DFT results

When N₂O on Ru(0001) with 0.6 p-cymene nm⁻² preadsorbed (1.59 nm² cell, cymene: p-cymene) is calculated with r²SCAN+rVV10//rev-vdW-DF2 (remark: the same calculation in rev-vdW-DF2 missed its lab check on clean surfaces), the binding energy to the surface (negative if bound) is -1.53 eV.